Computed values

Calculations on HfO2 with the monoclinic P21/c crystal structure (+1% biaxial strain relative to the polar phase's (101) plane, lowest-energy orientation for this phase) with r²SCAN (remark: not checked against measurements; the monoclinic phase is strongly distorted) yield a theoretical electronic band gap of 5.23 eV. Calculations on an O atom (bonded to 1 In and 2 Ga; 3.46 Å from the defect) at an O vacancy holding one H (charge +1; as H on metal; the missing O was bonded to 2 In and 1 Zn; nearest metals In at 2.1 Å, In at 2.1 Å, Zn at 2.7 Å, Zn at 3.6 Å and Zn at 3.6 Å) in a-InGaZnO4 at a low density of 5.53 g/cm³ with HSE06 on r2SCAN geometries (remark: such values missed their lab check; a learned potential made the glass) yield a C_Q(¹⁷O) of 5.85 MHz. Calculations on the reaction Ge2H6 → Ge2H5* + H* (with the H going to the surface's O, opening one of the surface's Si-O bonds) on dried amorphous SiO2, with strained, exposed Si and 1.4 free OH per nm² (1.45 nm² cell) with r2SCAN+rVV10 (remark: one patch of a glass that a learned potential made; the slab has a lower form) yield a d(H–O) of the new bond in the product of 0.97 Å and a d(Ge–Si) of the new bond in the product of 2.35 Å. Calculations on the reaction Ru(acac)* → Ru* + acac* on Ru/Si-terminated CsCl-type RuSi(110) (acac: acetylacetonate) with r2SCAN+rVV10//rev-vdW-DF2 (remark: this method puts whole depositions too far uphill) yield a surface reaction energy ΔE, each adsorbate in its own cell of 0.63 eV.